Computed values

single H atom interacting with a perfect free-standing monolayer of 1H-WS2, at the point of landing | r2SCAN+rVV10 | distance d from the membrane midplane 2.67 Å | atoms-in-molecules (Bader) charge of the hydrogen atom 0.00 e | PAW-sphere magnetic moment of H 0.08 μ_B | shortest distance between the guest H and the S atoms of the sheet 1.41 Å | largest sheet-atom displacement 0.19 Å | total magnetic moment 1 μ_B
polar Pca2₁ phase of HfO2 doped with C on 3.12% of anion sites and compensated by vacancies on 3.12% of O sites, σ = 0, Hf32C2O60 supercell | DFT (PBEsol) | ⟨ε^S⟩, static relative permittivity 24.0 | low-frequency dielectric constant along [100], the long axis, at constant strain 20.9 | κ along b (static, fixed strain) 26.3 | clamped static relative permittivity along the polar axis c 24.8